Calculated properties

* orthorhombic Ta2NbO7F (Cmmm, #65): HSE06 calculated bandgap energy 3.2 eV
* α-Y2TiO5: r2SCAN+rVV10 (remark: without LO-TO splitting) maximum zone-center phonon frequency (no LO-TO splitting) 865 1/cm